Simulation summary

Within HSE, Cs6Br5Cl [P-62m, no. 189] (remark: doubtful: it includes the strain energy of another functional's geometry) is found to have a mixing energy relative to CsCl and CsBr in the P63/mmc structure of 1.902 meV per atom.